KAuF6 (R-3), on the lattice of RbAuF6 by DFT-r2SCAN -> min. optical phonon freq. at Γ (imag. as negative) 60.67 cm-1, average high-frequency dielectric constant 2.361, direction-averaged n(0) 1.536, optical anisotropy Δn (ne − no) 0.037
YPtSn (P63mc) by SevenNet-l3i5 (machine-learned potential) -> min. optical phonon freq. at Γ (imag. as negative) 62.11 cm-1
HgAl4As4S (R3m), on the lattice of HgGa4As4S by DFT-PBEsol -> min. optical phonon freq. at Γ (imag. as negative) 27.39 cm-1
NbNi2Si3 (P-4m2), on the lattice of VNi2Si3 by DFT-PBEsol -> min. optical phonon freq. at Γ (imag. as negative) 154.6 cm-1